Computed values

compound; symmetry; case; functional; remark; formation energy [eV]
Cd2Hg2Zn3Te7; Cm; neutral Cd vacancy (site 1 of 2), 42-atom cell, from the pure elements; r²SCAN; -; 2.40
Ge6SSeTe4; No. 1; neutral v(Ge) center (next to 1 S and 5 Te), 24-atom supercell, elemental reference states; SCAN+rVV10; doubtful: it includes the strain energy of another functional's geometry; 0.70
tricesium arsenide; No. 185; neutral v(Cs) center (next to 4 As and 8 Cs), 24-atom simulation cell, Cs-rich chemical potentials; r²SCAN; -; 0.80
Sr-Pd-In compound SrPd4In; No. 216; neutral Sr(In) center, 24-atom supercell, elemental reference states; HSE; doubtful: it includes the strain energy of another functional's geometry; -0.60
manganese tungsten oxide; No. 2; neutral Mn(W) center, 36-atom supercell, elemental reference states; GGA-PBEsol; -; 1.44
Mg2NiO3 (magnesium nickel oxide); No. 164; neutral v(O) center (next to 3 Mg and 3 Ni), 54-atom supercell, elemental reference states; r²SCAN; -; 5.78
ScNiAlO4; Imma; neutral Sc vacancy, 28-atom cell, from the pure elements; GGA-PBEsol; "not the ground state; doubtful"; 10.12
CaMgPSbSr; No. 36; neutral v(Mg) center, 30-atom supercell, elemental reference states; LAK; doubtful: it includes the strain energy of another functional's geometry; 2.75
Fe-Co-Pt compound Fe2Co3Pt; No. 164; neutral Fe(Co) center (11-fold site), 36-atom supercell, elemental reference states; r²SCAN; -; 0.01
Sr-Ir-Au-In compound Sr2IrAuIn4; No. 38; neutral v(Ir) center, 32-atom supercell, elemental reference states; PET-OMat-S (machine-learned potential); -; 0.82
CaSn2S5; Pmmn; neutral Ca vacancy, 32-atom cell, from the pure elements; optB86b-vdW; doubtful: it includes the strain energy of another functional's geometry; 6.67
Mo-Ru-Al compound Mo5RuAl2; No. 115; neutral Al(Ru) center, 32-atom supercell, elemental reference states; HSE; doubtful: it includes the strain energy of another functional's geometry; 0.80
Cu2ZrSSeTe; P-1; neutral Se-on-Cu antisite (next to 1 Cu, 2 S, 2 Se and 2 Zr), 24-atom cell, from the pure elements; HSE; doubtful: it includes the strain energy of another functional's geometry; 2.43
TaNb4TiC3 (tantalum niobium titanium carbide); No. 8; neutral v(Ta) center, 36-atom supercell, elemental reference states; PET-OMat-S (machine-learned potential); -; 4.42
CrSnO4 (chromium tin oxide); No. 119; neutral Cr(Sn) center, 30-atom supercell, elemental reference states; HSE; doubtful: it includes the strain energy of another functional's geometry; -0.05
Y-Pd-Sn compound YPd5Sn; No. 123; neutral Y(Sn) center, 28-atom supercell, elemental reference states; r²SCAN+SOC; -; 0.52